At the rVV10 level, C6H2Br2N2O in P212121 (at 1 GPa) shows a lowest optical phonon at the zone centre (negative if imaginary) of 20.98 cm⁻¹.